crystal & space group & system & theory & remark & ΔE_sub [eV] \\
\hline
beta-gallium sesquiselenide & Cc & Sc_Ga center (site 2 of 2), 1 in 20 & MS0 & doubtful: it includes the strain energy of another functional's geometry & -2.08 \\
wolframite-type gallium orthotantalate & - & Rh_Ga center, 1 in 4 & r²SCAN & - & 3.11 \\
Ru₆IrAg & P4/mmm & Pt_Ag center, 1 in 4 & r²SCAN & - & -2.17 \\
pseudolyonsite (copper(II) orthovanadate) & - & Ta_V center, 1 in 4 & GGA-PBEsol & not the ground state & -0.84 \\
Mg₄Pd₂GaAl & P6̄m2 & Pt_Pd center (next to 3 Al and 8 Mg), 1 in 8 & HSE & - & -0.85 \\
titanium disulphide & I4₁/amd & Fe_Ti center, 1 in 8 & HSE & doubtful: it includes the strain energy of another functional's geometry & 4.37 \\
HfPd₃ & Pm3̄m & Zr_Hf center, 1 in 8 & GGA-PBEsol & - & 0.20 \\
SrAg₆In₄ & P3 & Ge_In center (11-fold site), 1 in 12 & AM05 & doubtful: it includes the strain energy of another functional's geometry & 0.26 \\
KNbO3 & Amm2 & W substituting for Nb, 1 in 6 & PET-OMAD-S (machine-learned potential) & - & 1.77 \\
molybdenum diarsenide & C2/m & Ca_Mo center, 1 in 12 & r²SCAN+SOC & doubtful: it includes the strain energy of another functional's geometry & 0.42 \\
ordered InSe₀.₇₅S₀.₂₅ & Imm2 & Sb_Se center (site 1 of 3), 1 in 12 & r²SCAN+D3(BJ) & - & 2.29 \\
Pd₅ZnP & P4/mmm & S_P center, 1 in 4 & HSE & - & 1.10 \\
Ti2CoPd & P4/mmm & Hf substituting for Ti, 1 in 16 & SevenNet-l3i5 (machine-learned potential) & - & -0.16 \\
beta-tungsten diphosphide & - & Na_W center, 1 in 12 & SOGGA & doubtful: it includes the strain energy of another functional's geometry & 3.40 \\
Li3AlGa2O6 & C2/m & Zn substituting for Li (site 2 of 2), 1 in 12 & GGA-PBEsol & - & 4.45 \\
ordered Hf₁.₅Zr₀.₅Rh & P4mm & vanadium at the Hf position (next to 5 Hf, 4 Rh and 4 Zr), 1 in 12 & HSE & - & 1.00 \\
trichromium silicide & Pm3̄n & Nb_Si center, 1 in 8 & SCAN & doubtful: it includes the strain energy of another functional's geometry & 3.27 \\
Zr₃AlC₂ MAX phase & - & Sr_Zr center (6-fold site), 1 in 18 & r²SCAN & - & 5.31 \\
Ni₅Cu₇ & C2/m & Ag_Ni center (next to 10 Cu and 2 Ni), 1 in 15 & GGA-PBEsol & - & 0.45 \\
YV₂Pd₉ & P4/mmm & In_Pd center (site 2 of 4), 1 in 18 & PET-OMat-S (machine-learned potential) & - & -0.13 \\
TaW₂SnS₈ & - & Cl_S center (next to 3 W) in a sheet, 1 in 32 & r²SCAN+SOC & doubtful: it includes the strain energy of another functional's geometry & 0.20 \\
Ti₂WCuAl₈ & Amm2 & Ge_Al center (next to 6 Al, 2 Cu, 2 Ti and 2 W), 1 in 24 & r²SCAN & - & 0.58 \\
MgLaNO & Pca2₁ & Sb_Mg center, 1 in 8 & r²SCAN+D3(BJ) & - & 4.98 \\
Cs₂PbGeBr₆ & I4/mmm & I_Br center, 1 in 18 & vdW-DF2 & doubtful: it includes the strain energy of another functional's geometry & 0.56 \\
La₈PtPd₅ & I4̄ & Au_Pd center (site 1 of 2), 1 in 10 & HSE & - & 0.37 \\
RbZnInAs₂ & C2/m & Cu_Zn center, 1 in 6 & DFT-LDA & doubtful: it includes the strain energy of another functional's geometry & 0.68 \\
wolframite-type MgMoO4 & P2/c & Ta substituting for Mo, 1 in 4 & AM05 & doubtful: it includes the strain energy of another functional's geometry & -0.84 \\
Hf₂ZrSn₂Se₁₀ & P1̄ & Sb_Se center (next to 1 Hf and 2 Sn), 1 in 20 & PET-OMat-S (machine-learned potential) & doubtful: it includes the strain energy of another functional's geometry & 1.04 \\
scheelite-type barium molybdate(VI) & I4₁/a & Sn_Mo center, 1 in 8 & AM05 & doubtful: it includes the strain energy of another functional's geometry & 7.79 \\
PtAu2Zn & P4mm & Ni substituting for Zn, 1 in 8 & r²SCAN & doubtful & 0.89 \\
Zn₆SeTe₅ & Cm & Au_Zn center (site 3 of 6), 1 in 18 & PET-MAD-S 1.6+D3(BJ) (machine-learned potential) & - & 1.74 \\
Ti3Ir4In & P4/mmm & Ge substituting for In, 1 in 4 & GGA-PBEsol & - & -0.41 \\